First-principles data

1. electron-induced dipolar dissociation of gaseous RuO(OH)2 into O⁻ and Ru(OH)2⁺: ωB97M-V//ωB97X-D3(BJ) (remark: not checked against measurements; unsure, as CCSD(T) disagrees; a ground state's spin is unsure) thermochemical onset at 0 K 11.68 eV
2. Mg-doped tetragonal (P42/nmc) Hf0.5Zr0.5O2 with Mg on 3.12% of cation sites and compensating vacancies on 1.56% of O sites, clamped to the polar phase's (111) plane at 0% biaxial strain, in its own lowest orientation, one quasi-random Zr16Hf15MgO63 cell: r2SCAN (remark: not checked against measurements) mean electronic dielectric constant 4.83
3. two-atom system of uncharged Mg and Si in free space, lowest electronic state found, spin-unrestricted: scalar-relativistic LDA (remark: unlike r2SCAN's) net number of unpaired spins at a separation of 0.15 Å 0.00
4. amorphous phase of In-Ga-Zn-O with 3:1:2 cation stoichiometry, In atom (bonded to 5 O; to 4 O without the defect; 3.39 Å from the defect) at an O vacancy (charge +2; the missing O was bonded to 1 In, 1 Ga and 2 Zn; nearest metals Zn at 2.6 Å, Zn at 2.9 Å, Ga at 3.1 Å, In at 3.1 Å and In at 3.4 Å): r2SCAN (remark: not checked against measurements; a learned potential made the glass; includes a lasting rearrangement of the glass; without the cell's charged background, about 0.2 eV higher per unit of positive charge; with the core hole its sign may differ) initial-state In 1s core-level binding energy shift relative to the In average in the defect-free film 0.11 eV, In 1s BE shift (initial state only, same atom, defective minus pristine) 0.03 eV
5. CoSi2 (cobalt disilicide) [Fm-3m], fluorite-type structure, in tension along [111], other stresses relaxed: RPBE (remark: not checked against measurements; in r2SCAN an instability sets in before the peak) critical engineering strain εc at peak tensile stress 30 %
6. interstitial O at the coincidence interface of Al-terminated θ-CuAl2(001) with O-terminated α-quartz SiO2(0001), one solute atom per 1.08 nm², matched at 3:5 surface cells, rotated by 15°, SiO2 strained by 3.5% and -0.4%: r2SCAN (remark: not checked against measurements; an idealized interface, with no sites tried inside the SiO2; the partner has distorted) ΔE_seg for the preferred segregation site, vs an interstitial site in bulk CuAl2 (<0 = bound) -1.08 eV
7. amorphous In-Ga mixed oxide with a molar In-to-Ga ratio of 1:5, O atom (neighbours Ga at 1.89 Å (which has 3 O), Ga at 1.91 Å (4 O), Ga at 2.04 Å (5 O); 2.72 Å from the defect) at an O vacancy holding one H (charge 0; as H on metal; the missing O was bonded to 3 Ga; nearest metals Ga at 1.8 Å, Ga at 2.0 Å, Ga at 2.7 Å, Ga at 3.1 Å and Ga at 3.4 Å): r2SCAN (remark: not checked against measurements; a learned potential made the glass; this form is never the stable one in HSE06) ¹⁷O isotropic hyperfine coupling constant -92.0 MHz, smallest-magnitude ¹⁷O A-tensor principal component -80.0 MHz, intermediate-magnitude principal value of the ¹⁷O hyperfine tensor -81.0 MHz, largest-magnitude principal value of the ¹⁷O hyperfine tensor -117 MHz
8. amorphous SiO2 with 4.1 F per nm², etch step (*O)2SiF2 + CHF3(g) → (*O)SiF3 + *OCHF2 (CHF3 breaking the Si-O back bond), at the Si that starts bonded to F at 1.56, F at 1.58, O at 1.60 and O at 1.61 Å, whose 1.61 Å bond breaks, 1.45 nm² cell: r2SCAN+rVV10 (remark: not checked against measurements; one patch of a glass that a learned potential made; one site of one small amorphous model; the surface is metastable, as it has a lower form) energy change on adsorption of the intact reactant (negative if bound) -0.38 eV, energy of reaction (infinitely separated reactants to product) -0.17 eV
9. gas-phase reaction Hf(NMe2)(OH)3 → Hf(OH)3 + NMe2: a collision-limit estimate on r2SCAN-D4//PBE0-D3(BJ) (remark: not checked against measurements) log10 of an upper bound on the high-pressure rate constant in s⁻¹ at 200 °C -20.2, log10 of an upper bound on the high-pressure rate constant in s⁻¹ at 300 °C -13.4, log10 of an upper bound on the high-pressure rate constant in s⁻¹ at 400 °C -8.7
10. amorphous Ga-Zn mixed oxide with a molar Ga-to-Zn ratio of 2:1, Ga atom (bonded to 4 O; 4.00 Å from the defect) at an O vacancy holding two H (charge 0; as two H on metals; the missing O was bonded to 3 Ga; nearest metals Ga at 1.6 Å, Ga at 2.2 Å, Ga at 3.1 Å, Zn at 3.2 Å and Ga at 3.3 Å): HSE06 on r2SCAN geometries (remark: such values missed their lab check; a learned potential made the glass) NQCC C_Q for Ga-71 -15.7 MHz
11. near-interface Si dangling bond with one Ge and two Si back-bonds under HfO2/SiO2 on Si-strained Si0.5Ge0.5(001), 0.6 Å into the Si0.5Ge0.5 from interface 1, the upper (001) face of Si0.5Ge0.5 against SiO2: TASK (remark: one site in one model; shallow levels aren't counted) stable charge state q at EF = EV (Si0.5Ge0.5) 0.00 e, thermodynamically stable charge state at EF = E_CBM in Si0.5Ge0.5 -1 e
12. bare (10-10) face of GaN, Cl atom (in Cl3Hf; bonded to Hf, and to Ga of the surface; one of 2 alike) of the adsorbed product of the step HfCl4 → HfCl3* + Cl*, coverage 1.01 per nm²: PBEsol ΔSCF on r2SCAN+rVV10 geometries (remark: not checked against measurements; the product may have lower forms) ΔBE(Cl 2p3/2) vs. Cl bonded to Hf in HfCl4(g) -1.82 eV
13. wurtzite GaN with 33.3% Sc on the cation sublattice, (0001) film at 0% biaxial strain, one quasi-random Ga32Sc16N48 cell, uniform polarization reversal through the layered hexagonal structure: r2SCAN (remark: not checked against measurements) ferroelectric switching barrier 324.3 meV per formula unit, energy difference between the reversed and initial states at fixed dopant positions 0.6 meV per formula unit
14. gas-phase reaction InMe3(PMe3) → InMe3 + PMe3: a collision-limit estimate on ωB97M(2)//PBE0-D3(BJ) (remark: not checked against measurements) log10 of an upper bound on the high-pressure rate constant in s⁻¹ at 200 °C 10.3, log10 of an upper bound on the high-pressure rate constant in s⁻¹ at 300 °C 11.7, log10 of an upper bound on the high-pressure rate constant in s⁻¹ at 400 °C 12.6
15. gaseous TiF4(SMe2), name: (dimethyl sulfide)tetrafluorotitanium: ωB97M-V//ωB97X-D3(BJ) Ti 3d character of the excess-electron orbital in the relaxed anion 76 %, F 2p character of the excess-electron orbital in the relaxed anion 13 %, contribution from outside the free atoms' occupied shells to the extra electron's orbital in the optimised anion 10 %, r_rms of the extra electron's orbital in the relaxed anion 1.1 Å
16. gaseous PdCp, name: (cyclopentadienyl)palladium: ωB97M-V//ωB97X-D3(BJ) (remark: not checked against measurements) vertical detachment energy of the rearranged anion 1.63 eV
17. elementary step Al(C2H5)F2* → AlF2* + C2H5* on IrAl(110) with mixed Al/Ir termination: harmonic transition-state theory on optB88-vdW//rev-vdW-DF2 (remark: the same calculation in rev-vdW-DF2 missed its lab check on barriers; the saddle has no imaginary mode on a rigid slab; an earlier saddle may be higher) base-10 logarithm of the forward reaction rate constant in s⁻¹ at 200 °C 8.8, base-10 logarithm of the forward reaction rate constant in s⁻¹ at 300 °C 9.4, base-10 logarithm of the forward reaction rate constant in s⁻¹ at 400 °C 9.8, log10 of the site-normalized backward rate constant in s⁻¹ at unit coverages, 300 °C 8.5, log10 of the reactive uptake coefficient per gas-surface collision at T = 300 °C 0.0
18. two-atom system of uncharged Rh and Re in free space, lowest electronic state found, relative to the separate atoms: scalar-relativistic CCSD(T) (remark: not checked against measurements) pair potential V(r) at r = 0.4 Å 7630.2 eV
19. slab model of the monoclinic HfO2 (-111) surface (P21/c, free-standing, 5 cation layers), with 4 × (O replaced by 2 F) on each face per 44 Å² cell: r2SCAN+rVV10 (remark: not checked against measurements) eff. coordination no., cation layer 1 from the surface, avg. of both faces 6.6, eff. coordination no., cation layer 2 from the surface, avg. of both faces 6.8, eff. coordination no., cation layer 3 from the surface, avg. of both faces 6.7
20. polar orthorhombic ZrO2 (space group 29) with a cation-site Ge fraction of 6.25%, (001) film at -2% biaxial strain, one quasi-random Zr30Ge2O64 cell, single domain, axis 1 the long one and 3 along the polarization as counted from fluorite: LDA (remark: not checked against measurements) effective thin-film piezoelectric coefficient d33,f (substrate-clamped, along the surface normal) -3.57 pm/V
21. (001)-oriented SrRuO3/P4mm-BaTiO3/SrRuO3 heterostructure with RuO2-terminated electrodes under short-circuit boundary conditions, 17 cation planes thick, ending in BaO, cubic perovskite SrRuO3 strained to fit the film, abrupt single-domain model, with Sr in place of all the outermost cations at its top interface, polarized away from the top interface: PBEsol with a finer k-mesh on r2SCAN+rVV10 geometries (remark: the same calculation in HSE06 missed its lab check; sensitive to spin; a band edge may be pinned at the Fermi level) φBn at the interface where P points from the electrode into the film 0.85 eV, electron injection barrier at the electrode to which the polarization points 0.12 eV, hole barrier Φh at the interface with negative bound polarization charge 0.95 eV, Φp (P pointing toward the interface) 1.68 eV
22. CuO(a) → Cu(a) + O(a) dissociation step on the Cu(111) facet: harmonic transition-state theory on rev-vdW-DF2 (remark: this method missed its lab check on barriers; the saddle has no imaginary mode on a rigid slab) base-10 logarithm of the forward reaction rate constant in s⁻¹ at 200 °C 11.4, base-10 logarithm of the forward reaction rate constant in s⁻¹ at 300 °C 11.5, base-10 logarithm of the forward reaction rate constant in s⁻¹ at 400 °C 11.7, log10 of the site-normalized backward rate constant in s⁻¹ at unit coverages, 300 °C 10.8
23. gas-phase dissociation AlMe3(SMe2) → AlMe2(SMe2) + CH3: B2GP-PLYP-D3(BJ)//ωB97X-D3(BJ) (remark: not checked against measurements) bond dissociation energy at 0 K 3.54 eV
24. amorphous phase of In-Ga-Zn-O with 4:1:1 cation stoichiometry, Zn atom (bonded to 5 O; 2.44 Å from the defect) at an O vacancy holding one H (charge +1; as H on metal; the missing O was bonded to 2 In, 1 Ga and 1 Zn; nearest metals In at 2.1 Å, Ga at 2.1 Å, In at 2.2 Å, Zn at 2.4 Å and Zn at 3.4 Å): r2SCAN (remark: such values missed their lab check; a learned potential made the glass) electric quadrupole interaction constant C_Q(⁶⁷Zn) -36.7 MHz, quadrupole asymmetry parameter η 0.77
25. model native oxide of Cu: Cu2O(100), bridging OH coverage 5.6 per nm², reaction Ru(tmm)(CO)3 → Ru(tmm)(CO)2* + CO (Ru(tmm)(CO)3 = tricarbonyl(trimethylenemethane)ruthenium) at a full inhibitor layer of acetylacetone (enol) (bound by Hacac + OH* → C5H7O2* + H2O; 2.8 per nm²), less one molecule per cell,, 1.43 nm² cell, gas at 10 Pa: transition-state theory on r2SCAN+rVV10 (remark: not checked against measurements; from a constrained structure, not a true saddle; with estimated vibrations) Arrhenius activation energy of the surface reaction starting from the adsorbed state at 250 °C 1.45 eV, log10 of the forward prefactor in s⁻¹ at 250 °C, with the adsorbed state as the initial state 12.4, log10 of the forward rate constant from the adsorbed state (s⁻¹) at 250 °C -1.6, decadic logarithm of the reverse reaction rate constant, k in s⁻¹, at 250 °C 8.2, log10 of the reactive sticking coefficient at 250 °C -14.1
26. gas-phase ion-pair formation e⁻ + SnMe3(SiMe3) → SnMe3⁻ + SiMe3⁺ + e⁻: r2SCAN-D4//ωB97X-D3(BJ) (remark: not checked against measurements) thermochemical onset at 0 K 7.48 eV
27. the aqueous oxidation of the Si-Ge bond of Si(OSiH3)3-GeH3 (a cluster model of SiGe under its native oxide) by peracetic acid, 3 further explicit waters, etchant at 1 mol/L, multistep oxidation: ωB97M-V/SMD//B3LYP-D4 (remark: this method missed its lab check) E_elec(RC) rel. to isolated reactants -40.6 kJ/mol, electronic energy of the first transition structure (Si–O formation accompanied by H transfer) measured from the reactants at infinite separation 5.1 kJ/mol, electronic energy change on forming the intermediate adduct from the isolated reactants -3.5 kJ/mol, electronic energy of the second transition state relative to the separated reactants (Ge-O forms, Si-Ge breaks, O-O breaks and 2 H transfers) 11.1 kJ/mol, E_elec(PC) rel. to isolated reactants -527.4 kJ/mol
28. amorphous Si2N2O functionalized with NH2 at 1.7/nm², OH at 3.4/nm² and NH at 3.4/nm², reaction O-H* + Hf(NMe2)4 → O-Hf(NMe2)3* + HNMe2 (with further changes of bonds; Hf(NMe2)4 = tetrakis(dimethylamido)hafnium), 1.18 nm² cell: ωB97M-V//r2SCAN+rVV10 (remark: not checked against measurements; its edge-sharing tetrahedra may be unusually reactive; one patch of a glass that a learned potential made; the slab has a lower form) reaction energy between isolated reactants and isolated products, surface annealed -2.09 eV
29. an adatom of H on the Se face on free-standing monolayer MoSSe (Janus 2H): HSE06 (remark: the same atoms are lower as another defect; such sites, shapes and spins missed their lab check) elevation of the hydrogen atom above the sheet's outer plane of atoms with charge 0 1.16 Å, Bader charge of the H atom in charge state 0 -0.07 e, μ_spin, net, at charge -1 0.0 μB, separation between the H atom and its closest neighbour, Se, for q = -1 1.59 Å, elevation of the hydrogen atom above the sheet's outer plane of atoms with charge -1 1.17 Å, Bader charge of the H atom in charge state -1 -0.17 e
30. gaseous SbH2(SiH3), name: dihydrido(silyl)antimony: ωB97M-V//ωB97X-D3(BJ) (remark: not checked against measurements) ionization energy without geometry relaxation 9.24 eV, adiabatic ionization energy 8.54 eV
31. *N2O → *N2 + *O over Co(0001): harmonic transition-state theory on RPBE//rev-vdW-DF2 (remark: the reactant is unbound in this method, so this means little) base-10 logarithm of the forward reaction rate constant in s⁻¹ at 200 °C 11.8, base-10 logarithm of the forward reaction rate constant in s⁻¹ at 300 °C 12.0, base-10 logarithm of the forward reaction rate constant in s⁻¹ at 400 °C 12.0
32. HfO2 with the monoclinic P21/c structure, Sc acceptors on 6.25% of the cation sublattice, O-site vacancies (1.56%) providing charge compensation, clamped to the polar phase's (001) plane at 0% biaxial strain, in its own lowest orientation, one quasi-random Hf30Sc2O63 cell: LDA (remark: not checked against measurements) short lattice constant of the pseudocubic cell 4.977 Å, median of the three pseudocubic lattice parameters 5.174 Å, maximum pseudocubic lattice parameter 5.214 Å